formula  symmetry  theory  result
Sc2HfFe9  R-3m  r2SCAN  Sc 3d electron count per atom (filled states) 2.0; DOS-weighted average of E − EF over occupied Sc 3d states -1.56 eV; Hf 5d electron count per atom (filled states) 3.1; DOS-weighted average of E − EF over occupied Hf 5d states -2.34 eV; Fe 3d electron count per atom (filled states) 6.8; DOS-weighted average of E − EF over occupied Fe 3d states -2.27 eV
Tl4OF2  I-42m  r2SCAN+rVV10  formation enthalpy -1.26 eV/atom
Ag2ZnSiTe4  I-4  r2SCAN+rVV10 shifted to the HSE06 gap  theoretical E_onset − Eg 0.16 eV; direct optical absorption onset E_onset at 10 μm⁻¹ 2.30 eV; direct contribution to the absorption coefficient at 589 nm 5.1 per μm; η_max of an ideal 0.5 μm thick solar cell (direct transitions only) 26.7 %
Sr3Li4As4  Immm  r2SCAN  theoretical energy gap 0.00 eV